Simulation summary

compound & symmetry & case & functional & remark & result \\
\hline
Sc3NiBC3 & Cm & - & PBE & - & density of electronic states g(E) within roughly 0.2 eV on either side of the Fermi level 0.392 states/eV per atom \\
HfZrTiN$_{3}$ & P3m1 & - & PBE & doubtful: it includes the strain energy of another functional's geometry & formation energy -1.9 eV atom⁻¹ \\
Hf$_{3}$ZrO$_{8}$ & P$\bar{4}$m2 & - & PBEsol & - & hole eff. mass (directional harmonic avg.) 1.137 m_e \\
Ba$_{4}$Mg$_{2}$In$_{2}$Si$_{3}$Ge & Fmm2 & +0.5% uniaxial strain along [001] & PBEsol & - & volume 30 Å³ per atom \\
ordered Al$_{0.25}$In$_{0.25}$Ga$_{0.5}$P$_{0.75}$As$_{0.25}$ & Ima2, orthorhombic & - & HSE06@PBE & - & theoretical band gap 1.9 eV \\
HfZrN$_{2}$ & P$\bar{6}$m2 & - & PBE & - & formation energy -1.7 eV atom⁻¹ \\
wurtzite HgS & - & -3.6% uniaxial strain along [11-20] & Stillinger-Weber (force field) & - & lowest Γ-point phonon frequency excluding acoustic modes (imaginary reported as negative) 53.70 cm-1 \\
SnWO$_{5}$ & Pm & at 16 GPa & MACE-MPA-0 (machine-learned potential) & - & volume 12 Å³ per atom \\